DFT results

According to r2SCAN+U shifted to the HSE06 gap, Mg30NiTiO32 (P4/mmm) has a calculated absorption edge offset above Eg of 1.35 eV, a direct absorption onset at α = 10 μm⁻¹ of 3.60 eV, a direct optical absorption coefficient α at λ = 589 nm of 0.00 per μm and a maximum theoretical PV efficiency for a 0.5-micrometer-thick absorber (direct absorption only) of 0.7 %.